DFT results

## monoclinic Br2 I2 La1 Sc1 (Pm)
r2SCAN+D3(BJ) results
cell volume per atom: 33.7 Å³/atom

## Bi2SiO5 (Cmc21), Sb substituting for Si, 1 in 4
GW (G₀W₀@HSE06) results
calculated ε(lowest unoccupied) − ε(highest occupied): 2.019 eV

## tetragonal Ge1 Hf2 (I4/mcm), Y_Hf, substitution level 1/16
DFT-HSE06 results
average DOS within approximately ±0.4 eV of the Fermi level: 0.351 states/eV per atom

## RhNi4Cu15 (P4/mmm), Fe substituting for Ni (site 2 of 2), 25% Fe
DFT-HSE06 results
average DOS within approximately ±0.4 eV of the Fermi level: 0.329 states/eV per atom
near-E_F spin polarization: -12.35 %
M_tot per cell: 3.812 μB
maximum spin magnetic moment on a single atom: 3.496 μB

## rhombohedral Ge1 In1 Te1 (R3̄m), two-dimensional crystal, 2 layers thick
r2SCAN+D3(BJ) results
VBM depth below vacuum: 5.04 eV

## monoclinic Pb4 S6 Se1 Sn3 (Cm), Au_Pb (site 1 of 4), substitution level 1/12
DFT-r2SCAN results
lattice constant a: 14.18 Å
b: 4.161 Å
c-axis length: 12.59 Å
change in cell volume per atom: -1.476 %

## tetragonal Co1 Hf1 In1 Ti1 (110) (P4mm), 4.2 Å slab
PET-OMat-S (machine-learned potential) results
surface energy: 1.21 J/m2

## trigonal Na2 O2 Sr1 (112̄0) (P3̄m1), 9.4 Å slab
HISS+SOC results
conduction band minimum below the vacuum level: 1.19 eV

## monoclinic Cu2 Sc2 Zn3 (100) (C2/m), 12.5 Å slab
vdW-DF3-opt1 results
average DOS within approximately ±0.2 eV of the Fermi level: 0.756 states/eV per atom

## LaIr2In2 (I4/mmm)
DFT-PBEsol results
average DOS within approximately ±0.2 eV of the Fermi level: 0.750 states/eV per atom
elastic stiffness c11: 153.3 GPa
elastic stiffness c12: 86.77 GPa
elastic stiffness c13: 118.8 GPa
elastic stiffness c33: 185.1 GPa
elastic stiffness c44: -3.19 GPa

## tetragonal Ba1 Pd1 Sb2 Zn1 (110) (P4/nmm), 9.5 Å slab
vdW-DF2 results
average DOS within approximately ±0.2 eV of the Fermi level: 0.414 states/eV per atom

## tetragonal Ni1 Pd2 Sc1 (P4/mmm)
DFT-PBEsol results
elastic stiffness c13: 133.9 GPa
elastic stiffness c33: 233.0 GPa
elastic stiffness c44: 93.45 GPa
maximum spin magnetic moment on a single atom: 0.253 μB
Hill-averaged Poisson ratio: 0.305

## purple gold (AuAl₂)
sX-LDA results
average DOS within approximately ±0.4 eV of the Fermi level: 0.263 states/eV per atom

## In5NP2Sb2 (R3m)
DFT-HSE06 results
average DOS within approximately ±0.2 eV of the Fermi level: 0.080 states/eV per atom

## triclinic Ga2 Mn1 S3 Te1 (P1)
DFT-PBEsol results
maximum spin magnetic moment on a single atom: 4.085 μB

## Cu3 Ge1 O4, slab model of the (010) surface, ~11 Å thick, indexed on the ordered crystal's axes, outermost O replaced by Se
DFT-r2SCAN results
average DOS within approximately ±0.2 eV of the Fermi level: 0.276 states/eV per atom
near-E_F spin polarization: -46.79 %
maximum spin magnetic moment on a single atom: 0.302 μB

## monoclinic Ag4 In5 (100) (C2/m), 10.0 Å slab
DFT-HSE06 results
remark: doubtful
average DOS within approximately ±0.2 eV of the Fermi level: 0.250 states/eV per atom

## rhombohedral Au1 Bi2 Sb1 (R3̄m)
SevenNet-l3i5 (machine-learned potential) results
cell volume per atom: 29.2 Å³/atom

## monoclinic Pt1 Se4 V1 (C2/m)
HSE06+D3(BJ) results
maximum spin magnetic moment on a single atom: 1.325 μB

## stannite-type Cu₂HgSnTe₄, Co_Hg, substitution level 1/4
r2SCAN+rVV10 results
ΔE_sub: 0.39 eV

## P1 S3 Zn1, Cd_Zn in a sheet, substitution level 1/6
HSEsol results
calculated max. energy gap near E_F: 3.732 eV
calculated ε(lowest unoccupied) − ε(highest occupied): 3.732 eV

## D022 vanadium trialuminide, Re_V, substitution level 1/9
DFT-HSE06 results
ΔE_sub: 0.57 eV

## AlPS3Se (P1), Co substituting for Al, 1 in 6
DFT-r2SCAN results
lattice constant a: 5.604 Å
b: 5.703 Å
c-axis length: 5.933 Å
mean dopant-site bond length (CN = 4): 2.247 Å
change in cell volume per atom: -0.375 %

## Sc2GeS (R-3m), (10-10) surface, 5.4 Å film
DFT-HSE06 results
calculated band gap: 0.00 eV